Calculated properties

BaSr₂Ag₄ [Immm, orthorhombic] | HISS | V/N 32 Å³ per atom
MoCl₆ [P3̄1m, trigonal], at p = 0.5 GPa | RS-DDH | calculated bandgap energy 2.1 eV
Na₂PbI₄ [Imma, orthorhombic] | HSE06 | heat of formation -1.1 eV per atom
Ag₂MgSiO₄ [I4̄, tetragonal], at p = 4 GPa | r2SCAN | electron effective mass m* 0.39 m_0
4Hc-TaSe₂, shear strain of +2.25% between the [112̄0] and [0001] directions | r2SCAN+D3(BJ) | density of states N(E) averaged over approximately EF ± 0.4 eV 0.635 states/eV per atom | strain energy 0.435 meV/atom | stress in shear 0.281 GPa
Ag2Ni2TeO6 [C2/m] | HSE06 | largest atomic spin magnetic moment 1.714 Bohr magnetons
C₁₆H₆F₄N₂O₂ [P2₁/c, monoclinic] | r2SCAN+D3(BJ) | softest optical mode frequency at q = 0 (negative if unstable) 42.58 cm^-1
V₆Ru₇ [R3̄m, rhombohedral], +0.75% axial strain in the [0001] direction | r2SCAN | cell parameter a 4.750 Å | unit-cell parameter c 26.84 Å | mass per unit volume 9.626 g/cm3 | average distance from each atom to its closest neighbor 2.490 Å | minimum first-shell coordination distance d_min of Ru 2.383 Å | longest Ru–X distance (X = first-shell neighbor) 2.993 Å
PbAs₂S₄ [R3̄m, rhombohedral] | GAM (remark: doubtful: it includes the strain energy of another functional's geometry) | heat of formation 0.1 eV per atom
MgCoSn₂O₆ [R3, rhombohedral] | r2SCAN+rVV10 | net spin moment 0.3 μB/atom
Hf₂TiSiO₈ [P2/m, monoclinic], at p = 9 GPa | MS-B86bl | calculated Eg (direct) 2.618 eV
Nb5Te2 [I4/mmm] | HSE06+D3(BJ) | V/N 19 Å³ per atom